Computed values

formula, case, functional, remark, result
O adsorbed on Al-terminated NiAl(100), "weakest-bound O at 10.6 atoms/nm² (7/cell), most stable site, others still adsorbed", rev-vdW-DF2, "the layer reconstructs the surface, and other reconstructions may be lower; metastable, as a structure with a displaced host atom lies lower", vertical offset of O above the highest atoms of the clean substrate 0.90 Å; shortest O–Al distance 1.84 Å; minimum separation between this O and the remaining O adatoms 2.81 Å; Bader charge of the oxygen atom -1.66 e
H_O (one H on an O site) in amorphous In-Ga-Zn oxide with In:Ga:Zn = 10:1:1, "-1 charge state, H–In bond length 1.74 Å, shortest H···O distance 2.71 Å", DFT (r2SCAN), a learned potential made the glass; this method's wavenumbers just missed their lab check, highest harmonic vibrational frequency of H 1722 1/cm; q_Bader(H) -0.36 e